Calculations on lead at the tin position (site 2 of 2) in ordered Sn0.6Ge0.4Se2 (#164) (sublattice concentration 1/9) with HSEsol yield a DOS within ~0.4 eV of EF of 0.257 states/eV per atom.
With r²SCAN+SOC, we obtain for a neutral vacancy on the carbon sublattice (next to 3 Ta and 3 W) in Hf2Ta2WC5 (#166) (40-atom supercell) a DOS within ~0.4 eV of EF of 0.258 states/eV per atom.
Calculations on Fe3Pt2Ni (#12) with GAM yield a DOS within ~0.2 eV of EF of 0.704 states/eV per atom, a spin polarization near EF of -59.66 % and a largest atomic spin magnetic moment of 2.995 μB.
Calculations on a 2D sheet of Mg2SeI2 (#164) (3 ML) with HISS+SOC yield an E_vac − E_VBM of 6.69 eV.
With MGGAC, we obtain for Cs2OsCl6 (#225) a DOS within ~0.4 eV of EF of 0.448 states/eV per atom, a spin polarization near EF of -100 % and a largest atomic spin magnetic moment of 1.536 μB.
Calculations on a neutral vacancy on the cobalt sublattice (next to 1 Co, 2 Fe, 7 Ni and 2 Pd) in Fe3Co3PdNi9 (#6) (32-atom supercell) with HSE yield a DOS within ~0.4 eV of EF of 0.277 states/eV per atom, a spin polarization near EF of -28.35 %, a net magnetic moment of the simulation cell (spin only) of 43.61 μB and a largest atomic spin magnetic moment of 3.412 μB.
With GGA-PBEsol, we obtain for a (100) slab of LaPtBN (#129) (5.7 Å thick film) a surface energy of 1.77 J/m2.
Calculations on a 2D sheet of As2OS2 (#1) (2 ML) with GW (G₀W₀@PBEsol) yield a calculated energy gap of 3.08 eV.